- AsCrO4 [Cmmm]: r2SCAN+U and HSE06 electronic permittivity 4.58, ionic permittivity 7.46, refractive index 2.14, birefringence 0.190, reflectance below the gap 0.132, electronic polarisability 7.42 Å³ per formula unit
- Ca3Ga2Ge3O12 [Ia-3d]: HSE06 electronic permittivity 3.35, refractive index 1.83, birefringence 0.000, reflectance below the gap 0.086, electronic polarisability 24.1 Å³ per formula unit [experiment: refractive index 1.846 (at 589 nm)]
- pyrite-type SnO2 [Pa-3]: HSE06 electronic permittivity 4.45, refractive index 2.11, birefringence 0.000, reflectance below the gap 0.127, electronic polarisability 4.24 Å³ per formula unit [experiment: SnO2 (P42/mnm): electronic permittivity 4.1 (approximate value); SnO2 (cassiterite, P42/mnm): size of the birefringence 0.1 (single crystal, at 589 nm, natural mineral); SnO2 (rutile, P42/mnm): refractive index 2 (approximate)]
- CsPd2F5 [Imma]: HSE06 electronic permittivity 2.88, refractive index 1.70, birefringence 0.095, reflectance below the gap 0.067, electronic polarisability 12.6 Å³ per formula unit
- Ba3NiO9Ta2 [P-3m1]: r2SCAN+U and HSE06 electronic permittivity 4.34, ionic permittivity 21.4, refractive index 2.08, birefringence 0.015, reflectance below the gap 0.123, electronic polarisability 25.6 Å³ per formula unit
- B6Ba7MnO18 [R-3]: HSE06 electronic permittivity 3.31, refractive index 1.82, birefringence 0.032, reflectance below the gap 0.085, electronic polarisability 48.4 Å³ per formula unit
- Ni5O8 [C2/m]: HSE06 electronic permittivity 8.49, refractive index 2.91, birefringence 0.569, reflectance below the gap 0.239, electronic polarisability 21.0 Å³ per formula unit
- Ba2InGaO5 [Imma]: r2SCAN electronic permittivity 3.96, ionic permittivity 12.6, refractive index 1.99, birefringence 0.018, reflectance below the gap 0.110, electronic polarisability 16.8 Å³ per formula unit
- CsNiF3 [R-3m]: r2SCAN+U and HSE06 electronic permittivity 2.41, ionic permittivity 3.57, refractive index 1.55, birefringence 0.018, reflectance below the gap 0.047, electronic polarisability 6.19 Å³ per formula unit [experiment: CsNiF3 (P63/mmc): refractive index 1.4784 (at 589 nm, middle principal value)]
- Ba3Sr9Al4O16F4 [P422]: HSE06 electronic permittivity 3.17, refractive index 1.78, birefringence 0.016, reflectance below the gap 0.079, electronic polarisability 52.9 Å³ per formula unit
- ClNZn2 [Pna21]: HSE06 electronic permittivity 4.07, refractive index 2.02, birefringence 0.047, reflectance below the gap 0.114, electronic polarisability 8.14 Å³ per formula unit
- YWO4 [Cmmm]: HSE06 electronic permittivity 4.47, refractive index 2.11, birefringence 0.283, reflectance below the gap 0.128, electronic polarisability 10.0 Å³ per formula unit
- O6SbTiY [P312]: HSE06 electronic permittivity 4.01, refractive index 2.00, birefringence 0.192, reflectance below the gap 0.112, electronic polarisability 13.5 Å³ per formula unit
- F6LaPd [P-1]: r2SCAN and HSE06 electronic permittivity 2.92, ionic permittivity 7.33, refractive index 1.71, birefringence 0.170, reflectance below the gap 0.068, electronic polarisability 10.1 Å³ per formula unit
- P4Sr5 [Cmce]: HSE06 electronic permittivity 7.07, refractive index 2.66, birefringence 0.027, reflectance below the gap 0.205, electronic polarisability 39.6 Å³ per formula unit
- Ga5La3O12 [Ia-3d]: r2SCAN electronic permittivity 3.99, ionic permittivity 9.55, refractive index 2.00, birefringence 0.000, reflectance below the gap 0.111, electronic polarisability 30.2 Å³ per formula unit
- AlMgS4Y [Imma]: r2SCAN electronic permittivity 5.25, ionic permittivity 6.58, refractive index 2.29, birefringence 0.025, reflectance below the gap 0.154, electronic polarisability 21.0 Å³ per formula unit
- GaMgO4V [P4122]: HSE06 electronic permittivity 3.83, refractive index 1.96, birefringence 0.044, reflectance below the gap 0.105, electronic polarisability 8.35 Å³ per formula unit
- Ba6Te5Se [C2/m]: HSE06 electronic permittivity 5.20, refractive index 2.28, birefringence 0.001, reflectance below the gap 0.152, electronic polarisability 70.1 Å³ per formula unit
- ZnAl2Se3S [P1]: r2SCAN electronic permittivity 5.41, ionic permittivity 2.71, refractive index 2.33, birefringence 0.015, reflectance below the gap 0.159, electronic polarisability 23.2 Å³ per formula unit
- Ge3F8 [P21/c]: r2SCAN and r2SCAN+rVV10 electronic permittivity 2.75, ionic permittivity 16.5, refractive index 1.66, birefringence 0.071, reflectance below the gap 0.061, electronic polarisability 12.6 Å³ per formula unit
- N4SiSnZn2 [I-4]: r2SCAN electronic permittivity 5.69, ionic permittivity 4.87, refractive index 2.39, birefringence 0.008, reflectance below the gap 0.168, electronic polarisability 13.7 Å³ per formula unit
- Bi4MgO9 [P2/c]: HSE06 electronic permittivity 5.24, refractive index 2.29, birefringence 0.170, reflectance below the gap 0.154, electronic polarisability 27.8 Å³ per formula unit
- TlC3H2Se [P-1]: r2SCAN electronic permittivity 6.07, ionic permittivity 9.45, refractive index 2.46, birefringence 0.145, reflectance below the gap 0.179, electronic polarisability 16.5 Å³ per formula unit